At the r2SCAN level, Ti2NbMo5 (P4/mmm) shows a V/N of 15.9 A^3/atom.
According to PET-OMat-S (machine-learned potential), Ta2Mn3Al (P4/mmm) has an elastic stiffness coefficient c44 of 81.36 GPa, a Poisson's ratio from the Hill-averaged bulk and shear moduli of 0.289, a longitudinal acoustic velocity (polycrystalline average) of 5.240 km/s, a transverse elastic wave velocity in the polycrystal of 2.856 km/s and a Θ_D (elastic) of 395.1 K.
At the HSE06 level, Ga2HgS2Se2 (P1) (remark: doubtful: it includes the strain energy of another functional's geometry) shows an E_form of -0.63 eV atom⁻¹.
At the rev-vdW-DF2 level, AlLaCl6 (C2) shows a V/N of 27.5 A^3/atom.
At the HSE06+D3 level, C10H14O4Pt (P-1) (1.5 GPa) shows a calculated min. direct gap of 3.664 eV and a hole effective mass (harmonic mean over directions) of 1.678 m_e.
At the HSE06 level, Ca4N2Se (Cmcm) (20 GPa) shows a calculated band gap of 1.91 eV.
According to r2SCAN, CoMo4Nb (F-43m) (remark: not the ground state; doubtful) has a V/N of 16.4 A^3/atom.
At the PBE0 level, NbY3O7 (Cmcm) (+1.6% equibiaxial strain in (001)) shows a calculated band gap of 5.22 eV.
At the ωB97X level, BiMgTlI6 (P312) shows a V/N of 44.7 A^3/atom.
At the PBEsol level, Sn2V (P6_422) shows an electronic DOS in a window of about ±0.2 eV centered on the Fermi energy of 0.736 states/eV per atom, a spin polarisation near the Fermi level of 28.02 % and a largest atomic spin magnetic moment of 0.435 μ_B.
According to PBEsol, Mn2Ag2AsS6 (C2) has an electronic DOS in a window of about ±0.4 eV centered on the Fermi energy of 0.543 states/eV per atom and a spin polarisation near the Fermi level of -37.54 %.
According to BEEF-vdW, FeBe4Si (F-43m) has a lowest Γ-point phonon frequency excluding acoustic modes (imaginary reported as negative) of 266.1 1/cm.
At the HSE06 level, Mg2Ta2O7 (C2/m) (-1% uniaxial strain along [100]) shows a calculated min. direct gap of 5.574 eV and a median optical transition energy of 10.46 eV.
At the PBEsol level, FeNbAs (P-62m) (remark: not the ground state) shows an elastic stiffness coefficient c44 of 107.4 GPa, a Poisson's ratio from the Hill-averaged bulk and shear moduli of 0.317, a longitudinal acoustic velocity (polycrystalline average) of 6.288 km/s, a transverse elastic wave velocity in the polycrystal of 3.253 km/s and a Θ_D (elastic) of 453.2 K.
At the PET-OMat-S (machine-learned potential) level, LiMgP (P4/nmm) shows a bulk modulus of 59 GPa.
At the LAK level, Nb3TaCs4N8 (P-4) shows a hole effective mass (harmonic mean over directions) of 0.656 m_e.
At the MN15-L level, Ca2C (Fm-3m) shows a calculated min. direct gap of 0.299 eV.
According to PET-OMAD-S (machine-learned potential), Ti4P5 (I4/m) has a V/N of 15.7 A^3/atom.
At the LDA level, ZnCuScMg (P-43m) shows an electronic DOS in a window of about ±0.4 eV centered on the Fermi energy of 0.588 states/eV per atom.
Measurements on CaTiO3 (orthorhombic perovskite, Pnma) find a smallest direct gap of 3.5 eV (Gamma-Gamma, approximate). According to CAM-B3LYP, tetragonal calcium titanate (I4/mcm) has a calculated min. direct gap of 6.882 eV.
At the r2SCAN level, TiSc3O (Pm-3m) (cell parameters taken from Sc3SnO) shows an electronic DOS in a window of about ±0.2 eV centered on the Fermi energy of 0.820 states/eV per atom and a spin polarisation near the Fermi level of -39.59 %.
According to PBEsol, Sc6AsN5 (P31m) (-0.5% equibiaxial strain in (0001)) has a strain-induced change in total energy of 0.239 meV/atom and a ⟨σ_∥⟩ (tension positive) of -0.493 GPa.
At the r2SCAN level, LiAs3O8 (C2/m) (-1.5% equibiaxial strain in (001)) shows a calculated band gap of 2.18 eV.
At the MACE-MPA-0 (machine-learned potential) level, RhBaSbO6 (P-31c) shows a V/N of 16.3 A^3/atom.